Calculated properties

Ba2LaNbO6 (C2/m, monoclinic), (100)-plane biaxial strain: -2% by PBEsol (remark: doubtful) -> hole mass (harmonic mean over directions) 1.775 m_e